First-principles data

Task: estimate the r2SCAN+rVV10 result for S_1 on Zn(0001).
Answer: distance to the nearest Zn atom (at the easiest hop's saddle) 2.28 Å, height above the clean surface's outermost atom (at the easiest hop's saddle) 1.82 Å, Bader charge (at the easiest hop's saddle) -0.85 e and magnitude of its Hirshfeld spin moment (at the easiest hop's saddle) 0.00 μB